Task: estimate the r2SCAN result for Cs2Sb4O11 (#12).
Answer: shortest Sb–O distance 1.93 Å and shortest Cs–O distance 3.01 Å

Q: What does r2SCAN+rVV10 give for SrIrSb2 (Immm)?
A: The shortest Ir–Sb distance is 2.64 Å and the shortest Sr–Sb distance is 3.18 Å.

Q: What does r2SCAN give for the Pd-Pt-Zn compound PdPtZn6 (#69)?
A: The closest Zn–Zn contact distance is 2.65 Å, the shortest Pd–Zn distance is 2.68 Å and the shortest Pt–Zn distance is 2.68 Å.

Task: estimate the r2SCAN+rVV10 result for Tl3La2YSe6 (C2/m).
Answer: shortest Y–Se distance 2.88 Å, shortest La–Se distance 3.00 Å and shortest Tl–Se distance 3.29 Å

Q: What does r2SCAN give for Y3Sc2S7 (Cm)?
A: The shortest Sc–S distance is 2.54 Å and the shortest Y–S distance is 2.66 Å.

Task: estimate the r2SCAN result for the La-Ni-Rh-In compound LaNiRhIn2 (#129).
Answer: shortest Ni–In distance 2.49 Å, shortest Rh–In distance 2.66 Å and shortest La–Rh distance 3.28 Å

Q: What does r2SCAN+rVV10 give for C8H20Cl4CuN2O4 (#14)?
A: The shortest H–O distance is 1.02 Å, the shortest N–H distance is 1.03 Å, the shortest H–C distance is 1.09 Å, the shortest C–O distance is 1.23 Å, the shortest H–Cl distance is 2.14 Å and the shortest Cu–Cl distance is 2.29 Å.

Q: What does r2SCAN give for the Ca-La-Mg compound Ca2LaMg9 (#166)?
A: The closest Mg–Mg contact distance is 3.05 Å, the shortest Ca–Mg distance is 3.55 Å and the shortest La–Mg distance is 3.55 Å.

Task: estimate the r2SCAN result for MgAuZn3 (P21/m).
Answer: closest Zn–Zn contact distance 2.57 Å, shortest Au–Zn distance 2.59 Å and shortest Mg–Au distance 2.67 Å

Q: What does r2SCAN give for LaIrC (lanthanum iridium carbide) (#131)?
A: The shortest Ir–C distance is 1.93 Å and the shortest La–C distance is 2.73 Å.

Q: What does r2SCAN+rVV10 give for Na3BiCl6 (sodium bismuth chloride) (#5)?
A: The shortest Bi–Cl distance is 2.70 Å and the shortest Na–Cl distance is 2.75 Å.

Q: What does r2SCAN give for K2Ru3O8 (potassium ruthenium oxide) (#12)?
A: The shortest Ru–O distance is 1.92 Å and the shortest K–O distance is 2.63 Å.